Calculated properties

r2SCAN gives Mn₂Pd₃Sn(101) surface (C2/m) a γ_surf of 1.33 J/m2. r2SCAN predicts that CaAl₂S₄(110) surface (Imma) has a γ_surf of 0.20 J/m2. r2SCAN gives Ta₅Mo(102) surface (P4/mmm) a γ_surf of 2.82 J/m2. r2SCAN+rVV10 gives CdSn₂As₂(011̄5) surface (R3̄m) a γ_surf of 0.57 J/m2.